Simulation summary

At the r²SCAN+rVV10 level, BF3 adsorbed on Si(111), with one H on each top Si atom (coverage 0.87 per nm², intact) shows a shortest nonbonded distance from adsorbate B to surface H of 2.36 Å and a largest change in B-F bond length on adsorption of 0.003 Å.